| Formula | Symmetry | Case | Functional | Remark | Result |
|---|---|---|---|---|---|
| HfZn3 | Pm-3m | - | PBEsol | - | volume 15.7 Å³ per atom |
| PbZrO3 | R-3 | - | PBEsol | without LO-TO splitting | highest zone-center phonon frequency 631 cm⁻¹ |
| V5Pt | Cmmm | - | r2SCAN | - | volume 13.5 Å³ per atom |
| ZnTiO3 | P-1 | +1% biaxial strain in the (001) plane | r2SCAN | without LO-TO splitting | highest zone-center phonon frequency 850 cm⁻¹ |
| BaSr3AsGe3 | Pmm2 | - | PET-MAD-S 1.6 (machine-learned potential) | - | volume 29.8 Å³ per atom |
| Al3Y2GaN6 | P-6m2 | - | r2SCAN | without LO-TO splitting | highest zone-center phonon frequency 768 cm⁻¹ |
| SrCa2S3 | P-3m1 | - | LDA | - | mean electron effective mass 0.39 electron masses |
| CsCl-type PdIn | - | +2.25% uniaxial strain along [111], other dimensions held | LDA+SOC | without LO-TO splitting | highest zone-center phonon frequency 148 cm⁻¹ |
| K6Cu2IBr3 | C2 | - | HSE06 | - | density 2.523 g/cm³; mean distance to the nearest neighbour 3.355 Å; lattice constant a 8.362 Å; lattice constant b 14.58 Å; lattice constant c 8.353 Å; β of the conventional cell 109.7 ° |
| B5N2P2As | I-4m2 | at 2.5 GPa | PET-OMat-S (machine-learned potential) | - | lowest optical phonon at the zone centre (negative if imaginary) 167.0 cm⁻¹ |
| La3As2Bi | P-3m1 | on the lattice of Y3As2Bi | PBEsol | - | lowest optical phonon at the zone centre (negative if imaginary) 92.83 cm⁻¹ |
| Cs2BaCaZnSe4 | Cm | +3% biaxial strain in the (010) plane | r2SCAN | - | lattice constant a 18.35 Å; lattice constant b 4.471 Å; lattice constant c 8.895 Å; density 3.977 g/cm³; mean distance to the nearest neighbour 2.923 Å; shortest distance from Ca to its first shell of neighbours 2.782 Å |